First-principles data

rhombohedral Bi (R-3m) by LDA -> Drude plasma energy (mean over directions) 2.091 eV, Drude plasma energy (in the basal plane) 2.264 eV